MgRa2F6 in No. 139, (1 0 0) surface, 8.2 Å thick; PBEsol; E_vac − E_VBM: 7.13 eV